DFT results

Gd3Sc5O12 in Ia-3d was studied in r²SCAN, where its formation energy equals -3.72 eV per atom.
NaBeInCl4 in P21/m, no. 11 was studied in r2SCAN+SOC, where its r2SCAN gap with the coupling equals 3.91 eV.